Calculated properties

DFT-r2SCAN gives Ag6 Ga2 Sn1 in C2/c, No. 15 a ⟨V$_{Bader}$⟩(Ag) of 18.2 Å3, a ⟨V$_{Bader}$⟩(Ga) of 16.1 Å3 and a ⟨V$_{Bader}$⟩(Sn) of 23.9 Å3.
r2SCAN+rVV10 gives Ag1 Br2 Cl1 Li2 in Cmc2$_{1}$, No. 36 a ⟨V$_{Bader}$⟩(Li) of 3.7 Å3, a ⟨V$_{Bader}$⟩(Ag) of 24.3 Å3, a ⟨V$_{Bader}$⟩(Br) of 41.4 Å3 and a ⟨V$_{Bader}$⟩(Cl) of 32.8 Å3.
DFT-r2SCAN gives Ca2 Ni3 Pt1 Si4 in P$\bar{4}$m2, No. 115 a ⟨V$_{Bader}$⟩(Ca) of 12.3 Å3, a ⟨V$_{Bader}$⟩(Ni) of 15.2 Å3, a ⟨V$_{Bader}$⟩(Pt) of 23.5 Å3 and a ⟨V$_{Bader}$⟩(Si) of 15.1 Å3.
DFT-r2SCAN predicts that CaSc$_{2}$O$_{4}$ (calcium scandate) in Pnma, No. 62 has a ⟨V$_{Bader}$⟩(Ca) of 11.3 Å3, a ⟨V$_{Bader}$⟩(Sc) of 8.3 Å3 and a ⟨V$_{Bader}$⟩(O) of 13.5 Å3.